{"formula": "orpiment (arsenious sulfide)", "case": "Ge on the As site", "xc": "the study of a defect (r2SCAN+rVV10, against HSE06's band edges)", "defect's formation energy in mid-gap, under the growth that favours it [eV]": 0.94}
{"formula": "LiNiAlO4 (lithium nickel aluminum oxide)", "sg": "P4_122", "case": "Co on the Ni site", "xc": "the study of a defect (r2SCAN, against HSE06's band edges)", "defect's formation energy in mid-gap, under the growth that favours it [eV]": 0.62}
{"formula": "CdSe2 (cadmium selenide)", "sg": "Pnnm", "case": "interstitial H", "xc": "the study of a defect (r2SCAN+rVV10, against HSE06's band edges)", "defect's formation energy in mid-gap, under the growth that favours it [eV]": 1.35}
{"formula": "LiAgBeGeS4", "sg": "I-4", "case": "Ga on the Ge site", "xc": "the study of a defect (r2SCAN, against HSE06's band edges)", "defect's formation energy in mid-gap, under the growth that favours it [eV]": 0.09}
{"formula": "KCu2BS3", "sg": "Pnma", "case": "P on the S site", "xc": "the study of a defect (r2SCAN, against HSE06's band edges)", "defect's formation energy in mid-gap, under the growth that favours it [eV]": 1.17}
{"formula": "silver antimony disulfide", "sg": "Pnma", "case": "Pd on the Ag site", "xc": "the study of a defect (r2SCAN+rVV10, against HSE06's band edges)", "defect's formation energy in mid-gap, under the growth that favours it [eV]": 0.76}
{"formula": "sulvanite-type copper tantalum telluride", "case": "interstitial H", "xc": "the study of a defect (r2SCAN+rVV10, against HSE06's band edges)", "defect's formation energy in mid-gap, under the growth that favours it [eV]": 1.77}
{"formula": "Mg7GeSe2S6", "sg": "Fm-3m", "case": "P on the S site", "xc": "the study of a defect (r2SCAN+rVV10, against HSE06's band edges, with one trapped carrier's self-interaction removed)", "defect's formation energy in mid-gap, under the growth that favours it [eV]": 0.96}
{"formula": "Cu3Be2B3Te8", "sg": "Pc", "case": "interstitial H", "xc": "the study of a defect (r2SCAN+rVV10, against HSE06's band edges)", "defect's formation energy in mid-gap, under the growth that favours it [eV]": 0.82}
{"formula": "Cs2SiI6", "sg": "Fm-3m", "case": "interstitial H", "xc": "the study of a defect (r2SCAN, against HSE06's band edges, with one trapped carrier's self-interaction removed)", "defect's formation energy in mid-gap, under the growth that favours it [eV]": 0.82}
{"formula": "N2S3O2", "sg": "C2/c", "case": "interstitial H", "xc": "the study of a defect (r2SCAN+rVV10, against HSE06's band edges)", "defect's formation energy in mid-gap, under the growth that favours it [eV]": 1.22}
{"formula": "LT-zirconium(IV) molybdate", "case": "interstitial K", "xc": "the study of a defect (r2SCAN, against HSE06's band edges, with one trapped carrier's self-interaction removed)", "defect's formation energy in mid-gap, under the growth that favours it [eV]": -0.64, "mid-gap cost of interstitial K from its element [eV]": -4.17}
{"formula": "Ca4CdO5 (calcium cadmium oxide)", "sg": "I4/mmm", "case": "Na on the Ca site", "xc": "the study of a defect (r2SCAN, against HSE06's band edges, with one trapped carrier's self-interaction removed)", "defect's formation energy in mid-gap, under the growth that favours it [eV]": -0.30}
{"formula": "beryllium silicon nitride", "sg": "Pca2_1", "case": "interstitial Cu", "xc": "the study of a defect (r2SCAN, against HSE06's band edges)", "defect's formation energy in mid-gap, under the growth that favours it [eV]": 5.75, "mid-gap cost of interstitial Cu from its element [eV]": 5.75}
{"formula": "ZrTe2O8", "sg": "C2/c", "case": "interstitial K", "xc": "the study of a defect (r2SCAN, against HSE06's band edges, with one trapped carrier's self-interaction removed)", "defect's formation energy in mid-gap, under the growth that favours it [eV]": -0.11, "mid-gap cost of interstitial K from its element [eV]": -4.24}
{"formula": "Sr3Te2Br2", "sg": "R-3m", "case": "Rb on the Sr site", "xc": "the study of a defect (r2SCAN+rVV10, against HSE06's band edges, with one trapped carrier's self-interaction removed)", "defect's formation energy in mid-gap, under the growth that favours it [eV]": 0.40}